Task: estimate the PBE result for FeMnSc2O6 (space group R3).
Answer: V/N 10.9 Å3/atom

Q: What does PBE give for Pt2Si (space group P63/mmc) (under 6 GPa) (remark: doubtful)?
A: The lattice parameter c is 6.128 Å.